Crystal  Space group  Functional  Result
KC2O2  C2/m  DFT-HSE06  calculated min. direct gap 4.252 eV
Li3H3As2  Pm  RPA@r2SCAN  heat of formation -0.3 eV per atom